Crystal  Case  Functional  Remark  ⁷¹Ga quadrupole coupling constant (C_Q) [MHz]
amorphous InGaZnO4  Ga atom (bonded to 4 O; 3.57 Å from the defect) at interstitial H (charge -1; as a hydroxyl; nearest metals In at 2.6 Å, Zn at 2.6 Å, Ga at 2.7 Å, Ga at 2.8 Å and In at 3.0 Å)  HSE06 on r2SCAN geometries  such values missed their lab check; a learned potential made the glass; metals trap two of the electrons, and in HSE06 such forms are almost never as stable as charge +1; includes a lasting rearrangement of the glass  -14.0